Calculated properties

BiTe (bismuth telluride) [Fm-3m] was studied in r²SCAN+rVV10, for the best-conducting or the mean polarisation, where its energy of the first plasmon for the polarisation of highest conductivity or averaged over polarisations equals 5.49 eV.

Within AMSET (r²SCAN's bands fitted to HSE06's, with spin-orbit coupling), ilmenite-type ZnGeO3 [R-3] (temperature: 300, bands: hse06, carriers: electrons, doping: 19) is found to have an AMSET-calculated electron mobility μ_e at 300 K of 203 cm2/V·s, an AMSET-calculated n-type mobility at 300 K along the axis with the second-highest mobility of 209 cm2/V·s, a POP share of the total electron scattering rate at 300 K (pure crystal) of 95 %, a Fröhlich scattering rate for electrons in the pristine material at 300 K of 30.1 per ps, an electron drift mobility μ computed using AMSET at a carrier density of 10¹⁹ cm⁻³ and 300 K of 158 cm2/V·s and an electrical conductivity σ calculated with AMSET for 10¹⁹ cm⁻³ electron doping at 300 K of 253 S/cm.

Within DD-r²SCANH, ScAlO3 perovskite is found to have a theoretical energy gap of 7.66 eV.

Within r²SCAN+U+rVV10, Ni(OH)2 [P-3m1] is found to have a theoretical energy gap of 3.66 eV. In the lab, it shows an optical gap of 3.7 eV (approximate, p-type, discharged electrode material, optical absorption).

Within HSE06, TaPtAl [Cmcm] is found to have a ρ_calc of 14.42 g/cm3 and an energy relative to competing phases of 82 meV per atom.

SrAl2O4 (strontium aluminum oxide) [C2] was studied in r²SCAN+rVV10, where its ε_s equals 10.1.

Within HSE06, CeThO4 (cerium thorium oxide) [R-3m] is found to have a formation enthalpy of -3.74 eV/atom.

Within PBEsol, ZnBeSe2 (zinc beryllium selenide) [R3m] (temperature: 300) is found to have a κ_L in the highest-conductivity direction (BTE, PBEsol, 300 K) of 24.23 W/m·K, an average lattice thermal conductivity of the isotopically pure crystal at 300 K (BTE, PBEsol) of 24.85 W/m·K, a PBEsol-BTE ratio of four-phonon to total scattering for heat-transporting modes at T = 300 K of 12.5 %, a MFP above which phonons contribute half of κ_L at 300 K from the Boltzmann transport equation with PBEsol of 119.1 nm, a lattice thermal conductivity along the a axis at 300 K from the Boltzmann transport equation with the PBEsol functional of 24.23 W/m·K and a κ_ph,b (300 K, PBEsol BTE) of 24.23 W/m·K.

Within PBEsol, Be2Ga2O5 (beryllium gallium oxide) [Ima2] is found to have a compression modulus of 182 GPa.

Within r2SCAN, the Hf-Ti-Os compound HfTiOs2 [Fm-3m] is found to have a magnetic moment of 0.00 μB/atom.

Within r2SCAN, orthorhombic NiGe [Pnma] is found to have a magnetic moment of 0.00 μB/atom.

Within r2SCAN, NaBa4Sc2B8O18Cl3 [P42nm] is found to have a volume of 14.6 Å³/atom.

Within r2SCAN, the (110) facet of Li2PdSi (lithium palladium silicide) [F-43m] is found to have a surface energy σ of 0.98 J m-2.

the Ta-Mo compound TaMo [Imma] was studied in r2SCAN, where its ρ_calc equals 13.77 g/cm3, its energy relative to competing phases equals 13 meV per atom, its cohesive energy (E_coh) equals 6.98 eV/atom and its total DOS at the Fermi energy equals 0.55 per eV per atom.

Within r2SCAN, Hg2SiSe4 [I-42m] (carriers: holes, per-atom: 0.1) is found to have a r2SCAN ω_ln for hole doping of 0.1 per atom of 5.4 meV.

Ba3AsN [Pnma] was studied in r²SCAN+rVV10, where its ρ_calc equals 5.38 g/cm3, its energy relative to competing phases equals 26 meV per atom and its cohesive energy (E_coh) equals 3.95 eV/atom.